DFT results

zinc-blende GaAs (F-43m), neutral Ga-on-As antisite, 32-atom cell | LDA (remark: doubtful: the moment doesn't fit the electron count, so bands are partly filled on this k-mesh) | total spin moment ms of the cell 0.885 Bohr magnetons | largest atomic spin magnetic moment 0.112 Bohr magnetons